Within HISS, O-deficient site (V_O) with 2 H added, close to the a-Al2O3/a-In3GaZn2O8 interface (distance from interface 1 into the amorphous Al2O3: 5.2 Å) (remark: one site in one model; the passivant doesn't stay bonded at the defect; the same calculation in HSE06 missed its lab check) is found to have an ε(+4/+2) − E_VBM, a-In3GaZn2O8 of 2.26 eV. Within HISS, O vacancy in the vicinity of the a-In3GaZn2O8/a-HfO2 interface (4.4 Å from interface 1 in a-HfO2, coordinated by 3 Hf) (remark: one site in one model; one charge is only metastable; the glass itself may hold the carrier; the same calculation in HSE06 missed its lab check) is found to have an ε(+1/0) − E_VBM, a-In3GaZn2O8 of 3.64 eV.